DFT results

r2SCAN+rVV10 run on ordered CdTe0.75Se0.25 [Pmm2, no. 25], (010) facet, CdSe termination above CdTe and, on the other side, CdTe termination above CdTe and CdTe finished: average surface energy = 0.41 J/m^2, mean surface stress (f_xx + f_yy)/2 (tension positive) = 0.2 N/m
r2SCAN+rVV10 run on intermetallic Ca11Bi10 [I4/mmm, no. 139], (110) facet, Ca2Bi (out of Ca4Bi) termination above Ca and, on the other side, 2 Ca (out of Ca4Bi) termination above Ca4Bi8 finished: average surface energy = 0.69 J/m^2, mean surface stress (f_xx + f_yy)/2 (tension positive) = 0.6 N/m
DFT (r2SCAN) run on calcium iron nickel germanide (Ca2FeNi3Ge4) [P-4m2, no. 115], (100) facet, CaNi2Ge2 termination above CaFeNiGe2 and, on the other side, CaFeNiGe2 termination above CaNi2Ge2 finished: average surface energy = 1.20 J/m^2, mean surface stress (f_xx + f_yy)/2 (tension positive) = 1.1 N/m
DFT (r2SCAN) run on ordered In0.5Ga0.5O [R-3m, no. 166], (10-11) facet, half a plane of O termination above In and, on the other side, half a plane of O termination above Ga finished: average surface energy = 1.08 J/m^2, mean surface stress (f_xx + f_yy)/2 (tension positive) = 0.4 N/m
DFT (r2SCAN) run on intermetallic Y10IrAl3 [P6_3/mmc, no. 194], (10-11) facet, Y termination above Y and 2 Al and, on the other side, Y termination above 2 Al finished: average surface energy = 1.21 J/m^2, mean surface stress (f_xx + f_yy)/2 (tension positive) = 1.3 N/m
r2SCAN+rVV10 run on barium tin sulfide (BaSn2S4) [Pnma, no. 62], (100) facet, S termination above 2 Sn and, on the other side, SnS termination above 2 S finished: average surface energy = 0.47 J/m^2, mean surface stress (f_xx + f_yy)/2 (tension positive) = 0.3 N/m
r2SCAN+rVV10 run on BaNiO3-type BaTiSe3, (10-11) facet, BaSe termination above Ti and, on the other side, 2 Se termination above Ti finished: average surface energy = 0.55 J/m^2, mean surface stress (f_xx + f_yy)/2 (tension positive) = 0.7 N/m
DFT (r2SCAN) run on NiCu3 [Pmmm], (010) surface, ending in NiCu over 2 Cu and, on the other side, ending in 2 Cu over NiCu finished: average surface energy = 2.00 J/m^2, mean surface stress (f_xx + f_yy)/2 (tension positive) = 2.2 N/m